First-principles data

- ordered Sn0.5Ge0.5N in I-42d, No. 122: PBEsol average DOS within approximately ±0.2 eV of the Fermi level 0.028 states/eV per atom
- ordered In0.75Ga0.25Se in P3m1, No. 156, uniaxial strain ε = -2% along [11-20]: PBE+D3(BJ) V/N 27.7 Å^3/atom
- ordered SnS1.25Se0.75 in Pm, No. 6, Pm ordering, 50% unlike pairs: MACE-MPA-0+D3(BJ) (machine-learned potential) shear modulus (VRH average) 23.56 GPa, Hill-averaged Young's modulus 58.25 GPa, Poisson's ratio from the Hill-averaged bulk and shear moduli 0.236
- ordered CoGe0.25Si0.75 in Pm, No. 6: revPBE average DOS within approximately ±0.2 eV of the Fermi level 0.469 states/eV per atom, spin polarization near the Fermi level -24.98 %, largest local magnetic moment (spin contribution) 0.429 μ_B
- ordered Ta0.5Nb0.5N in P-6m2, No. 187, P-6m2 ordering, 25% unlike pairs: WC (remark: doubtful: it includes the strain energy of another functional's geometry) ΔEf -1.28 eV per atom
- NbSnS4, 2D form: r²SCAN vacuum work function 5.68 eV
- Li5CoF8 in R-3m, No. 166: r²SCAN largest local magnetic moment (spin contribution) 3.220 μ_B
- Sr3O2Se in P-3m1: GW (G₀W₀@LDA) calculated direct gap Eg,dir 3.070 eV
- Ti3NiSi4 in Pm, +1.5% uniaxial strain along [010]: r²SCAN average DOS within approximately ±0.2 eV of the Fermi level 0.499 states/eV per atom
- SnSi2Ge3 in Imm2, No. 44: GFN1-xTB (tight binding) V/N 24.4 Å^3/atom
- Cd5ZnS3Se3 in P3m1, +0.5% biaxial strain in the (0001) plane: PBE+D4 V/N 26.3 Å^3/atom
- MgGeO2 in C2/m, No. 12: vdW-DF-cx calculated direct gap Eg,dir 2.651 eV
- MoSTe in R3m, No. 160, ε_biax = -3% in the (0001) plane: PBE+D3(BJ) V/N 19.4 Å^3/atom
- Cu2PtNi in Cmmm, No. 65: LDA (remark: doubtful: it includes the strain energy of another functional's geometry) ΔEf 0.06 eV per atom
- Sc2AlN3 in Immm, No. 71: LDA (remark: without LO-TO splitting) maximum zone-center phonon frequency (no LO-TO splitting) 643 cm^-1
- K3Sb2Cl9 in P321, No. 150, ε_biax = +1.5% in the (0001) plane: r²SCAN unit-cell edge length a 7.633 Å, unit cell dimension c 9.121 Å, theoretical density 2.453 g/cm3, average distance from each atom to its closest neighbor 2.729 Å, d_min(K–first shell) 3.083 Å, longest K–X distance (X = first-shell neighbor) 3.486 Å
- Tl8C4Te2SeS in R3m, No. 160, ε_biax = -2% in the (11-20) plane: PBE+D4 (remark: doubtful: it includes the strain energy of another functional's geometry) E_strain 11.18 meV atom⁻¹
- ordered WS1.5Se0.5 in Cm, No. 8: PBE calculated bandgap 0.87 eV
- RuSi2 in Fm-3m, No. 225, at the lattice parameters of NiSi2: LDA average DOS within approximately ±0.2 eV of the Fermi level 0.601 states/eV per atom, Fermi-surface average of vF 6.511 10⁵ m/s
- PdPt3 in Pm-3m: PBEsol average DOS within approximately ±0.2 eV of the Fermi level 1.756 states/eV per atom, Fermi-surface average of vF 3.093 10⁵ m/s, shear modulus (VRH average) 71.28 GPa, Hill-averaged Young's modulus 196.5 GPa, elastic constant C11 334.5 GPa, elastic constant C12 236.4 GPa
- barium hexaboride in Pm-3m, No. 221: PBEsol longitudinal wave velocity of the polycrystalline aggregate 8.658 km s⁻¹, transverse wave speed cT in a polycrystalline solid 5.520 km s⁻¹, Debye temperature (elastic) 814.8 K; vs observed: Debye temperature = 824 K
- SrFePbBi in I4/mmm, No. 139: LDA (remark: not the ground state) average DOS within approximately ±0.2 eV of the Fermi level 1.208 states/eV per atom, spin polarization near the Fermi level -46.02 %, largest local magnetic moment (spin contribution) 2.453 μ_B
- WMo2 in C2/m, No. 12: PET-MAD-S 1.6 (machine-learned potential) V/N 15.9 Å^3/atom
- Mg2La in P6_3/mmc, No. 194: TPSS average DOS within approximately ±0.2 eV of the Fermi level 0.942 states/eV per atom
- GST124, 2D form, uniaxially strained by +2% along a shortest lattice vector, transverse dimensions unchanged: PBE IP 4.98 eV
- Li2ScTa in Pmm2, No. 25, +1.5% uniaxial deformation along [100], cell otherwise fixed: PBE (remark: doubtful: the average over energy may be far from the value at the Fermi level itself, and can even change the other way) average DOS within approximately ±0.2 eV of the Fermi level 0.759 states/eV per atom
- Sn3Si5 in P3m1: GFN1-xTB (tight binding) elastic constant C44 11.56 GPa
- Hf2TiNb3N6 in P3m1: LDA V/N 10.4 Å^3/atom
- zinc-blende gallium antimonide in F-43m, No. 216: PBEsol+D3 (remark: doubtful: so small a gap may close between the k-points) calculated bandgap 0.09 eV; vs observed: band gap = 0.72 eV (sphalerite)
- Ga3PSb2 in Imm2, -1.2% biaxial strain in the (010) plane: r²SCAN longest Ga–X distance (X = first-shell neighbor) 2.647 Å, out-of-plane strain ε⊥ for the (010) orientation 0.650 %
- Zr3Tl in Pm-3n, No. 223: revPBE (remark: doubtful: it includes the strain energy of another functional's geometry) ΔEf -0.09 eV per atom
- Cd2BiAsS6 in P-31c, No. 163: PET-MAD-S 1.6 (machine-learned potential) ΔEf -0.34 eV per atom